Calculated properties

orthorhombic Ce4CuPt3In2 [Amm2] by r2SCAN -> mean distance from Cu to its 9 nearest neighbours 2.971 Å